HfSn$_{2}$, (0001) slab, roughly 13 Å in thickness, outermost Sn sites occupied by Ga | DFT-PBE | mean distance to the nearest neighbour: 2.888 Å | height between the outermost atoms: 10.04 Å | distance from a replaced site to the nearest atom of the rest of the film: 2.843 Å
orthorhombic Ni$_{2}$GaAs (100) surface (Pmn2$_{1}$), film 6.9 angstroms in thickness | DFT-PBE | mean distance to the nearest neighbour: 2.341 Å | distance between the film's outermost nuclei: 5.595 Å | shortest distance between two atoms: 2.307 Å
monoclinic ordered Ga$_{0.4}$Al$_{0.6}$As$_{0.4}$Sb$_{0.6}$ (010) surface (Cm), film 4.3 angstroms in thickness | DFT-PBE | mean distance to the nearest neighbour: 2.521 Å | distance between the film's outermost nuclei: 3.043 Å | shortest distance between two atoms: 2.427 Å
SnPtS4 (P2/m), sheet, 2 layers | PBE+D3(BJ) | mean distance to the nearest neighbour: 2.429 Å | height between the outermost atoms: 8.164 Å | mean spacing of the layers: 5.344 Å
monoclinic Na$_{6}$ZnSn$_{2}$ (010) surface (C2/m), film 11.0 angstroms in thickness | DFT-PBE | mean distance to the nearest neighbour: 2.960 Å | distance between the film's outermost nuclei: 8.628 Å | shortest distance between two atoms: 2.600 Å
YCu (Pm-3m), (110) surface, 9.7 Å film | DFT-PBEsol | mean distance to the nearest neighbour: 2.803 Å | distance between the film's outermost nuclei: 7.403 Å | shortest distance between two atoms: 2.784 Å
InAlNSb (P3m1), (11-20) surface, 7.7 Å film | DFT-PBEsol | mean distance to the nearest neighbour: 2.104 Å | distance between the film's outermost nuclei: 7.383 Å | shortest distance between two atoms: 1.798 Å
CdZnTe2 (P3m1), (11-20) surface, 9.0 Å film | DFT-PBE | mean distance to the nearest neighbour: 2.686 Å | distance between the film's outermost nuclei: 7.496 Å | shortest distance between two atoms: 2.610 Å
tetragonal GaAl$_{2}$N$_{2}$As (100) surface (I-4m2), film 6.8 angstroms in thickness | DFT (LDA) | mean distance to the nearest neighbour: 1.953 Å | distance between the film's outermost nuclei: 5.706 Å | shortest distance between two atoms: 1.831 Å
TiNbO$_{4}$, (100) slab, approximately 10 Å in thickness, {110}-oriented in the parent tetragonal frame, sulfur in place of the outermost oxygen | DFT-PBE | mean distance to the nearest neighbour: 2.021 Å | height between the outermost atoms: 10.49 Å | distance from a replaced site to the nearest atom of the rest of the film: 2.313 Å
Na$_{3}$PS$_{4}$, (001) slab, ~14 Å thick, indexed on the ordered crystal's axes, outermost S replaced by O | DFT-PBEsol | mean distance to the nearest neighbour: 2.240 Å | height between the outermost atoms: 12.14 Å | distance from a replaced site to the nearest atom of the rest of the film: 1.529 Å
B2 MgAg (110) surface (Pm-3m), film 7.0 angstroms in thickness | DFT-PBEsol | mean distance to the nearest neighbour: 2.798 Å | distance between the film's outermost nuclei: 4.750 Å | shortest distance between two atoms: 2.749 Å
CoCuAl, (100) slab, roughly 7 Å in thickness, outermost Al sites occupied by Ti | DFT-PBE | mean distance to the nearest neighbour: 2.423 Å | height between the outermost atoms: 5.912 Å | distance from a replaced site to the nearest atom of the rest of the film: 2.304 Å
B20 CoGe (P213), (001) surface, 13.9 Å film | DFT-PBE | mean distance to the nearest neighbour: 2.375 Å | distance between the film's outermost nuclei: 12.54 Å | shortest distance between two atoms: 2.328 Å
RuGe (Pm-3m), (110) surface, 8.6 Å film | DFT-PBE | mean distance to the nearest neighbour: 2.577 Å | distance between the film's outermost nuclei: 6.581 Å | shortest distance between two atoms: 2.533 Å
tetragonal BaNiS$_{2}$ (100) surface (P4/nmm), film 8.7 angstroms in thickness | DFT-PBEsol | mean distance to the nearest neighbour: 2.427 Å | distance between the film's outermost nuclei: 6.668 Å | shortest distance between two atoms: 2.183 Å